Calculations on GeV4S8 [I-4m2, no. 119] with r2SCAN yield a largest sphere-integrated spin magnetic moment of 1.38 Bohr magnetons and an energy by which the best altermagnetic configuration is favored over the best non-altermagnetic one of -9.6 meV per magnetic atom. In experiments on GeV4S8 (F-43m), the ordered moment is 0.5 μB (for V, neutron diffraction).
Calculations on TaPtTe5 [Cmcm] with r²SCAN+rVV10 (remark: metallic, and in good metals electrons carry most of the heat) yield a ratio of bulk to shear moduli (K/G) of 1.98, a speed of longitudinal sound waves of 2.70 km/s, a sound velocity v_T (shear mode) of 1.48 km/s, a Debye sound velocity v_D of 1.65 km/s, a Debye temperature of 162 K and an amorphous limit of the lattice thermal conductivity of 0.34 W/(m·K).
Calculations on AgAuF [P3m1, no. 156] with r2SCAN yield an Ag-4d N(E_F) per eV per Ag atom of 0.054, an Au-5d N(E_F) per eV per Au atom of 0.059 and a F-2p N(E_F) per eV per F atom of 0.058.
With r2SCAN, we obtain for SrNi4As2 [Cmmm] a formation energy per atom of -0.46 eV/atom.
With HSE06, we obtain for AuGaTe2 [Ibam, no. 72] a computed energy gap of 0.34 eV.
With r2SCAN, we obtain for YAgSi [P-62m] a real relative permittivity (n² − k²) at 633 nm of 8.4 and an ε_2 at 633 nm of 17.
Calculations on LiUPuSe4 [Imma, no. 74] with r²SCAN+rVV10 yield a U 6d PDOS per atom integrated over occupied states of 2.3, a U 5f PDOS per atom integrated over occupied states of 2.9, an E_F-referenced center of mass of the occupied U 5f partial DOS of -1.22 eV, a Pu 6d PDOS per atom integrated over occupied states of 2.0, a Pu 5f PDOS per atom integrated over occupied states of 5.3 and an E_F-referenced center of mass of the occupied Pu 5f partial DOS of -1.16 eV.
Calculations on NaBaNdSi3O9 [P2_12_12_1, no. 19] with r2SCAN yield an a-axis hole effective mass of 5.9 mₑ, a b-axis hole mass m_h,b of 8.0 mₑ and an effective mass of holes in the c direction of 23 mₑ.
Calculations on AcMn3Ga4O12 [Im-3, no. 204] with HSE06 yield a computed minimum vertical gap between the valence and conduction bands of 4.32 eV and a computed fundamental gap including spin–orbit effects of 4.24 eV.
With r²SCAN+rVV10, we obtain for RaGdAuSe3 [Cmcm, no. 63] a Gd 5d PDOS per atom integrated over occupied states of 1.9, a Gd 4f PDOS per atom integrated over occupied states of 7.1, a barycentre of the filled part of the Gd 4f band referenced to the valence band edge E_v of -5.06 eV, an Au 5d PDOS per atom integrated over occupied states of 9.7, a barycentre of the filled part of the Au 5d band referenced to the valence band edge E_v of -3.79 eV and a Se 4p PDOS per atom integrated over occupied states of 4.9.
Calculations on Y2MgIr2 [Immm, no. 71] with r2SCAN yield a V_zz(Y) of -6.25 ×10²¹ V/m², a quadrupole asymmetry parameter for yttrium of 0.24, a V_zz(Mg) of 3.46 ×10²¹ V/m², a quadrupole asymmetry parameter for magnesium of 0.53, a magnitude of e²qQ/h at the Mg site of 16.7 MHz and a frequency of the uppermost Mg NQR line of 4.76 MHz.
Calculations on Y2ScZrN4 [P2/m, no. 10] with r2SCAN yield a plasma frequency ω_p of 4.96 eV, a root-mean-square Fermi velocity of 9.12 ×10⁵ m/s, a bulk resistivity × electron mean free path of 18.3 ×10⁻¹⁶ Ω m², a minimum plasma frequency of 4.78 eV, a ħω_p (max) of 5.09 eV and a ρλ along the most favorable axis of 17.7 ×10⁻¹⁶ Ω m².
With r²SCAN+rVV10, we obtain for RuHCl5 [C2/c] a Bader partial charge averaged over Ru sites of 1.38 e, a Bader partial charge averaged over H sites of 0.42 e and a Bader partial charge averaged over Cl sites of -0.36 e.
Calculations on InVO4 [Pnc2] with r2SCAN yield an a-axis hole effective mass of 2.2 mₑ, an effective mass of holes in the c direction of 5.4 mₑ and a b-axis hole mass m_h,b of 8.1 mₑ.
With r2SCAN, we obtain for Ce2Tc3Cu [C2/m] a bulk resistivity times mean free path along the axis where the product is largest of 18.6 ×10⁻¹⁶ Ω m².
Calculations on CrMn2Rh9 [P4/mmm, no. 123] with r2SCAN yield a rigidity modulus of 127 GPa, a modulus of elasticity of 321 GPa, a Poisson ratio (ν) of 0.26, a mass density of 11 g cm⁻³, a modulus of hydrostatic compression of 225 GPa and a universal anisotropy of 0.56.